amorphous phase of InGaZnO₄ (3 K/ps quench), In atom (neighbours O at 2.00, 2.01, 2.20, 2.21 and 2.39 Å; nearest metal Zn at 3.08 Å; 3.88 Å from the defect) at an O vacancy (charge +2; the missing O was bonded to 2 Ga and 1 Zn; nearest metals Ga at 1.9 Å, Ga at 2.0 Å, Zn at 2.7 Å, Zn at 2.8 Å and Zn at 3.2 Å) by HSE06 on r2SCAN geometries (remark: such values missed their lab check, which had only other elements; a learned potential made the glass) -> quadrupole coupling constant C_Q of ¹¹⁵In -502 MHz, quadrupolar asymmetry parameter ηQ 0.17